Computed values

r²SCAN+D3(BJ) gives a 2D sheet of ZrTiS2Se2 (P2/m) (1 monolayer) a conduction band minimum below the vacuum level of 5.65 eV.
N12-SX gives matlockite-type TbOCl (100) (3.9 Å slab) a conduction band minimum below the vacuum level of 1.67 eV.
HSEsol gives the (10-10) surface of In3P2As (P63mc) (3.6 Å film) a conduction band minimum below the vacuum level of 3.35 eV.
HISS gives SrCuNiF6 (100) (C2) (5.4 Å slab) a conduction band minimum below the vacuum level of 3.52 eV.
PBEsol gives BeZn2STe2 (10-10) (P6_3mc) (10.4 Å slab) a conduction band minimum below the vacuum level of 3.67 eV.
r²SCAN+D3(BJ) gives KYO2 (11-20) (P6_3/mmc) (3.4 Å slab) a conduction band minimum below the vacuum level of 1.04 eV.
r²SCAN+D3(BJ) predicts that IrBiO4 (001) (P2_1/c) (3.7 Å slab) has a conduction band minimum below the vacuum level of 4.64 eV.
PBEsol gives the (100) surface of NaAlI4 (I-4) (17.8 Å film) a conduction band minimum below the vacuum level of 2.73 eV.
BLYP gives ordered Zr0.5Ti0.5O2 (110) (I4_1md) (9.4 Å slab) a conduction band minimum below the vacuum level of 4.23 eV.
WC gives the (010) surface of CuAlSeTe (Cc) (12.2 Å film) a conduction band minimum below the vacuum level of 3.72 eV.
LDA gives a neutral P-on-As antisite in a sheet of AsP5 (30-atom cell) (remark: doubtful) a conduction band minimum below the vacuum level of 4.45 eV.
LDA gives the (11-20) surface of LaCuS2 (P3m1) (10.1 Å film) a conduction band minimum below the vacuum level of 2.77 eV.
r²SCAN+D3(BJ) gives Ruddlesden–Popper NaLaTiO4 (100) (7.5 Å slab) a conduction band minimum below the vacuum level of 1.80 eV.
HISS gives TlTaF6 (110) (Fm-3m) (10.0 Å slab) a conduction band minimum below the vacuum level of 2.97 eV.
r2SCAN predicts that ordered SnS0.2Se0.8 (100) (I4/mmm) (8.4 Å slab) has a conduction band minimum below the vacuum level of 3.77 eV.
HISS predicts that Ga2Al2N3P (11-20) (R3m) (6.5 Å slab) has a conduction band minimum below the vacuum level of 3.19 eV.